Formula; System; Method; Remark; E_rel (reference: AbA BcA stacking) [meV per unit cell]
a parallel bilayer of PtS2 on H-MoTe2 in AbA CaB stacking; sites lettered from the bottom, anions in capitals, strained to a common lattice; RPA@PBEsol on r2SCAN+rVV10 geometries; "not checked against measurements; sensitive to the layer spacing, which this method didn't relax"; 16.55